Calculated properties

Within PBEsol, one Au atom adsorbed on the Ag(111) slab with an applied equibiaxial tensile strain of 3% (remark: not checked against measurements) is found to have a minimum activation energy for surface diffusion by hopping of 0.097 eV.

Within rev-vdW-DF2//r²SCAN+rVV10, the reaction BH3(g) + Cl* → BH2* + HCl(g) (exchange with a surface group; the two bonds swap partners) at a surface Ge atom on Cl-covered Ge(111) (1.25 nm² cell) (remark: not checked against measurements) is found to have an activation energy with respect to the adsorbed reactant of 1.70 eV, an ETS − E(separated reactants) of 1.48 eV, a reverse activation energy from the adsorbed products of 1.45 eV and an energetic span of the reaction path, desorption included (largest rise from any state to a later one) of 1.70 eV.

Within r2SCAN, oxygen vacancy near the interface of (0001)-oriented GaN with Al₂SiO₅ (3.3 Å into the amorphous Al2SiO5 from interface 2, the N face, (000-1), of GaN against Al2SiO5, at a site bonded to 1 Al + 1 Si, Fermi level at the VBM of GaN, against O2 molecules) (remark: one site in one model; a nearby site is lower; a lower state of another sort isn't counted; not checked against measurements) is found to have an E_f (q = +1) of 4.74 eV.

An In atom (bonded to 6 O at 2.06 to 2.32 Å) in amorphous multicomponent oxide with In, Ga and Zn cations in a mole ratio of 3:1:1 (defect-free, melt-quenched sample 6) was studied in r2SCAN (remark: such values missed their lab check, which had only other elements; a learned potential made the glass), where its C_Q (e²qQ/h) of ¹¹⁵In equals -307 MHz and its electric field gradient asymmetry parameter equals 0.45.

Within r²SCAN+rVV10//rev-vdW-DF2, atomic H adsorbed on Ru(10-15) precovered with 0.6 cymene per nm² (1.69 nm² cell, cymene: p-cymene) (remark: the same calculation in rev-vdW-DF2 missed its lab check on clean surfaces; the search may have missed a lower arrangement of the layer; the clean surface's cell may differ in width) is found to have a change in adsorption energy relative to the clean surface (positive = weaker binding) of -0.08 eV.

A tin dopant on a silicon site next to the oxygen self-interstitial (Sn_Si–Oᵢ) in quartz (SiO₂) (space group P3₂21) (most stable geometry for each charge state) was studied in HSE06 (remark: not checked against measurements), where its Ω_rel for q = +2 with EF at the valence-band maximum equals 19.3 Å^3 and its relaxation volume in charge state +2 with the Fermi level at the conduction band minimum equals 52.9 Å^3.

Within rev-vdW-DF2, the elementary step HCOOH(ad) → CHOH(ad) + O(ad) on acac-modified Rh(111) (ligand density 1.3 nm⁻²) (1.57 nm² cell, acac: acetylacetonate) (remark: this method missed its lab check on clean surfaces' barriers; the barrier may be too high, as the path starts above the reactants' lowest state; any barrier to entering the layer is left out) is found to have a TS energy vs. gas-phase reactant of 0.20 eV.

Zn dopant at the fcc-Cu Σ7(111) twist GB (replacing Cu at the most open boundary site, coverage of one solute atom per 1.16 nm²) was studied in r2SCAN (remark: this method missed its lab check), where its ΔE_seg (bulk Cu substitutional reference, negative = exothermic segregation) equals -0.06 eV.

Within DD-PBE0, a-Ga-Zn-O (Ga:Zn = 1:5) containing an H_i defect (averaged over samples) (remark: a learned potential made the glass; not checked against measurements) is found to have a (+1/-1) transition level below the conduction band minimum (most stable site for each charge state, hydride only for charge -1) of -0.14 eV.

Within LAK on r²SCAN geometries, W_Mg-doped MgZnO₂ (Pmc2_1, 3.12% of Mg sites, 6.6×10^20 cm^-3) (chemically ordered alloy, neutral supercell dopants, host r2SCAN lattice constants, m site symmetry, SOC neglected) (remark: not checked against measurements; another form is close in energy, and other methods may prefer it) is found to have a valence-band shift ΔEv relative to the undoped crystal, aligned at the host cores of -0.015 eV, an unfolded weight at the valence band edge Ev of 92 %, a W contribution to the valence band maximum of 0.1 %, an exchange splitting of the valence band maximum (minority minus majority spin) of 0.006 eV, a conduction-band shift ΔEc relative to the undoped crystal, aligned at the host cores of 0.078 eV and a spectral weight retained by the conduction band edge of 69 %.

Within r2SCAN, vacancy-mediated migration of manganese in HfB₂ (space group P6/mmm) (substituting for Hf, as a complex with a vacant Hf site) is found to have a q_Bader(Mn) at the transition state of 0.73 e, a magnetic moment of Mn at the transition state of 3.30 Bohr magnetons, a V_rel (saddle point) of 0.6 Å^3, a closest Mn-B contact in the saddle-point configuration of 2.28 Å and a closest Mn-Hf contact in the saddle-point configuration of 2.60 Å.

Within DD-PBE0 on HSE06 geometries, a chlorine dopant on a carbon site next to a gallium dopant on a silicon site (Cl_C–Ga_Si) in 4H-SiC (4H polytype, charge -1, spin 1/2, on the hexagonal site of C and the hexagonal site of Si, about C1 symmetry, nucleus: Ga with 3 C at 1.93 to 1.94 Å and 1 Cl at 2.32 Å, part of the defect, 3.83 Å from the atom with the most spin) (remark: the isotropic part lacks core polarization) is found to have a Fermi contact term for ⁶⁹Ga of -0.43 MHz and a b(⁶⁹Ga) (axial hf term, A∥ = a + 2b) of 0.06 MHz.